{"formula": "(110) CuSn2As3 surface", "sg": "Cc, #9", "xc": "r²SCAN", "surface energy [J/m²]": 0.65}
{"formula": "LiSc3O4", "sg": "Pm-3m", "case": "(310) surface", "xc": "r²SCAN", "surface energy [J/m²]": 1.50}
{"formula": "Re3Fe13", "sg": "Amm2", "case": "(211) surface", "xc": "r²SCAN", "surface energy [J/m²]": 2.88}
{"formula": "(001) SiTeS surface", "sg": "Ima2, #46", "xc": "r2SCAN+rVV10", "surface energy [J/m²]": 0.12}